First-principles data

We ran PBEsol+D3 on a two-dimensional structure of 4H-PbI₂ (2-layer) and found that its electron affinity χ is 3.70 eV.
When monoclinic In₃P₂As (100) in #5 (slab thickness = 6.3 Å) is calculated with r2SCAN, the electron affinity χ is 4.42 eV.
We ran SG4 on monoclinic B₃NPAs (010) in #8 (slab thickness = 5.9 Å) and found that its electron affinity χ is 4.19 eV.
We ran PBEsol on a sheet of Mo2SSeTe2 (remark: doubtful) and found that its electron affinity χ is 3.85 eV.
We ran r2SCAN on orthorhombic MgCN₂ (010) in #62 (slab thickness = 8.1 Å) and found that its electron affinity χ is 1.50 eV.
We ran HISS on tetragonal ordered Ga₀.₈Al₀.₂Sb (100) in #82 (slab thickness = 4.8 Å) and found that its electron affinity χ is 4.28 eV.
When a two-dimensional structure of cadmium iodide CdI₂ is calculated with HSE06, the electron affinity χ is 3.55 eV.
When orthorhombic strontium arsenide SrAs (100) in #71 (slab thickness = 13.7 Å) is calculated with HSE06, the electron affinity χ is 2.52 eV.
We ran HSE06 on a (010) film of HCdOF (about 11 Å thick (on the ordered crystal's own axes), with Cl for the outermost F) and found that its electron affinity χ is 4.76 eV.
When an As_O center (1-fold site) in a sheet of zirconium tungsten oxide ZrW₂O₈ (1 out of 24) is calculated with HSE12s (remark: doubtful), the electron affinity χ is 5.87 eV.
When a two-dimensional structure of monoclinic ordered GaSe₀.₇₅S₀.₂₅ in #12 (2-layer) is calculated with r²SCAN-L, the electron affinity χ is 3.77 eV.
We ran PBEsol on monoclinic zinc tungsten oxide ZnWO₄ (010) in #14 (slab thickness = 11.7 Å) and found that its electron affinity χ is 5.15 eV.
We ran HSE12s on orthorhombic calcium tin oxide Ca₂SnO₄ (100) in #55 (slab thickness = 8.6 Å) and found that its electron affinity χ is 3.66 eV.
When tetragonal Pb₅SSe₃Te (100) in #107 (slab thickness = 4.3 Å) is calculated with HSE06, the electron affinity χ is 3.09 eV.
When the (010) surface of Mg3S2Se in Immm (5.3 Å film) is calculated with r2SCAN, the electron affinity χ is 2.31 eV.
We ran rSCAN on a S_Se⁰ center in a sheet of SnSSe (supercell size: 24 atoms) and found that its electron affinity χ is 5.25 eV.
We ran r²SCAN+D3(BJ)-ATM on the (001) surface of barite (BaSO₄) (slab thickness = 10.7 Å) and found that its electron affinity χ is 0.79 eV.
We ran HSE06+D3(BJ) on a two-dimensional structure of PuBr3-type NdBr₃ (2-layer) and found that its electron affinity χ is 4.86 eV.
When orthorhombic AgNO₃ (001) in #18 (slab thickness = 10.2 Å) is calculated with LDA, the electron affinity χ is 4.68 eV.
When the (100) surface of CsGdTe4 in P4/nbm (10.2 Å film) is calculated with HSE06, the electron affinity χ is 3.35 eV.
When a two-dimensional structure of orthorhombic ordered Sn₀.₆₂₅Ge₀.₃₇₅O in #25 (1L) is calculated with r²SCAN+rVV10 (remark: doubtful), the electron affinity χ is 3.43 eV.
When a sheet of HfSSe is calculated with HISS+SOC, the electron affinity χ is 4.95 eV.
When the (11-20) surface of RbLuO2 in P63/mmc (8.5 Å film) is calculated with PBEsol, the electron affinity χ is 1.11 eV.
We ran HISS on trigonal CaMg₂PBi (11-20) in #156 (slab thickness = 6.7 Å) and found that its electron affinity χ is 3.40 eV.